Within r2SCAN+U fit to orders, Monte Carlo, CoFeO(PO₄) (No. 15) (transition: Néel) is found to have an antiferromagnetic ordering temperature T_N by total-energy mapping of 239 K.
Within DFT-r2SCAN, NbFe (Pm-3m) is found to have a total magnetic moment per atom of 0.55 Bohr magnetons per atom.